Na2Rb2Se3S3 (Cm)
functional: PET-MAD-S 1.6 (machine-learned potential)
volume per atom: 28.5 A^3/atom

ScTlSSe (R3m)
functional: GGA-PBE
remark: doubtful
average electron effective mass: 1.15 m0

L12 PdNi3 (Pm-3m)
functional: MACE-MPA-0 (machine-learned potential)
isotropic aggregate VP: 5.676 km s⁻¹
vt (polycrystal): 3.026 km s⁻¹
Debye temperature (elastic): 438.1 K

AlAgTe2 (P-3m1), ε_biax = +1.5% in the (0001) plane
functional: GGA-PBE
lowest Γ-point phonon frequency excluding acoustic modes (imaginary reported as negative): 41.19 cm⁻¹